Simulation summary

We ran WC on Pt2BeGa in Fm-3m and found that its ΔEf is -0.56 eV atom⁻¹.
We ran r²SCAN+rVV10 on the Ag-Cu-Sn compound Ag₂CuSn in Pmm2 (remark: doubtful: it includes the strain energy of another functional's geometry) and found that its ΔEf is 0.07 eV atom⁻¹.
We ran PBEsol on Ba4GeBr4 in P-43m and found that its ΔEf is -1.54 eV atom⁻¹.
We ran SevenNet-l3i5 (machine-learned potential) on RbNaGeF₆ in P3m1 and found that its ΔEf is -2.74 eV atom⁻¹.